[r2SCAN+U] Cr2F7 (#74): largest site-resolved magnetic moment = 2.40 μ_B, magnetisation μ0M = 0.00 T, energetic preference for ferromagnetism over the lowest-lying alternative ordering = -5 meV per magnetic atom
[r2SCAN+U] Ac2CrYO6 (#14): largest site-resolved magnetic moment = 2.45 μ_B, magnetisation μ0M = 0.00 T, energetic preference for ferromagnetism over the lowest-lying alternative ordering = -3 meV per magnetic atom